Calculated properties

amorphous InGaZnO4, O atom (bonded to 2 In and 2 Zn; 3.12 Å from the defect) at an O vacancy holding one H (charge -1; as H on metal; the missing O was bonded to 2 Ga and 1 Zn; nearest metals Ga at 1.9 Å, Zn at 2.5 Å, Ga at 2.9 Å, Ga at 3.1 Å and In at 3.6 Å) by LAK on r2SCAN geometries (remark: such values missed their lab check; a learned potential made the glass; metals trap two of the electrons, and in HSE06 such forms are almost never as stable as charge +1; includes a lasting rearrangement of the glass; the sign means little, as η is near 1) → quadrupole coupling C_Q of ¹⁷O -1.97 MHz
amorphous In-Ga-Zn-O (In:Ga:Zn = 2:2:1), O atom (bonded to 2 In and 2 Zn at 1.98 to 2.18 Å), quenched, defect-free, sample ID 8 by HSE06 on r2SCAN geometries (remark: such values missed their lab check; a learned potential made the glass) → quadrupole coupling C_Q of ¹⁷O 3.29 MHz
amorphous In-Ga-Zn oxide (In:Ga:Zn = 2:1:1), O atom (bonded to 3 In and 1 Zn; to 3 In without the defect; 2.88 Å from the defect) at interstitial H (charge -1; as H on metal; nearest metals Zn at 1.7 Å, In at 1.9 Å, In at 2.6 Å, Zn at 2.7 Å and In at 3.0 Å) by HSE06 on r2SCAN geometries (remark: such values missed their lab check; a learned potential made the glass; usually not the lowest form at this charge) → quadrupole coupling C_Q of ¹⁷O 3.93 MHz
amorphous In-Ga-Zn-O (In:Ga:Zn = 4:2:3), O atom (neighbours Zn at 1.89 Å (which has 4 O), Zn at 1.94 Å (4 O), In at 2.02 Å (6 O); 3.25 Å from the defect) at an O vacancy holding one H (charge -1; as H on metal; the missing O was bonded to 2 In and 1 Ga; nearest metals Ga at 1.7 Å, In at 2.1 Å, Zn at 2.7 Å, In at 3.4 Å and Zn at 3.5 Å) by HSE06 on r2SCAN geometries (remark: such values missed their lab check; a learned potential made the glass; it may ionize in a larger cell; metals trap two of the electrons, and in HSE06 such forms are almost never as stable as charge +1; includes a lasting rearrangement of the glass) → quadrupole coupling C_Q of ¹⁷O 4.50 MHz, field-gradient asymmetry η 0.65
amorphous Ga2O3, O atom (bonded to 3 Ga; 3.68 Å from the defect) at interstitial H (charge -1; as a hydroxyl; nearest metals Ga at 2.4 Å, Ga at 2.5 Å, Ga at 2.5 Å, Ga at 2.6 Å and Ga at 2.7 Å) by DFT-r2SCAN (remark: such values missed their lab check; a learned potential made the glass; metals trap two of the electrons, and in HSE06 such forms are almost never as stable as charge +1; includes a lasting rearrangement of the glass) → quadrupole coupling C_Q of ¹⁷O 3.98 MHz, field-gradient asymmetry η 0.08
amorphous oxide of In and Ga in the atomic ratio 1:1, O atom (bonded to 1 In and 2 Ga; to 2 In and 1 Ga without the defect; 2.98 Å from the defect) at an O vacancy holding one H (charge +1; as H on metal; the missing O was bonded to 1 In and 2 Ga; nearest metals Ga at 1.8 Å, Ga at 2.2 Å, In at 2.5 Å, Ga at 2.8 Å and In at 3.6 Å) by LAK on r2SCAN geometries (remark: such values missed their lab check; a learned potential made the glass) → quadrupole coupling C_Q of ¹⁷O 4.06 MHz
amorphous In-Ga-Zn oxide (In:Ga:Zn = 1:4:1), O atom (bonded to 1 In and 2 Ga at 1.85 to 2.08 Å) (the higher in coupling of 2 such), defect-free, quenched sample 2 by LAK on r2SCAN geometries (remark: such values missed their lab check; a learned potential made the glass) → quadrupole coupling C_Q of ¹⁷O 6.35 MHz
amorphous In-Ga-Zn-O (In:Ga:Zn = 1:3:2), O atom (bonded to 1 In, 1 Ga and 1 Zn; to 1 In, 2 Ga and 1 Zn without the defect; 3.87 Å from the defect) at an O vacancy (charge +2; the missing O was bonded to 1 In, 1 Ga and 1 Zn; nearest metals In at 2.2 Å, Ga at 2.5 Å, Zn at 2.7 Å, Zn at 3.0 Å and Ga at 3.8 Å) by DFT-r2SCAN (remark: such values missed their lab check; a learned potential made the glass; includes a lasting rearrangement of the glass) → quadrupole coupling C_Q of ¹⁷O 2.83 MHz, field-gradient asymmetry η 0.72